Calculated properties

1. Mg6S5Te in Cm: PBEsol electron band mass 0.24 m_e
2. cubic AlB3N4 in P-43m, -0.5% uniaxial strain along [110]: DD-RSH-CAM calculated minimum direct band gap 5.781 eV